{"compound": "hydroxylated α-cristobalite SiO2(101) with 4.9 single silanols per nm²", "system": "reaction O-Cr(acac)2* + H2O → O-Cr(OH)(acac)* + Hacac (co-reactant's ligand exchange; following O-H* + Cr(acac)3 → O-Cr(acac)2* + Hacac; the grafted Cr is bonded to one O and one OH of the surface), lateral cell area of 1.63 nm²", "method": "r2SCAN+rVV10", "remark": "this method missed its lab check on barriers; a lower path may exist; the saddle may be that of another motion", "forward reaction barrier from the adsorbed state [eV]": 1.13, "transition state energy with respect to the isolated reactants [eV]": 0.24, "reverse barrier from the adsorbed products [eV]": 0.05}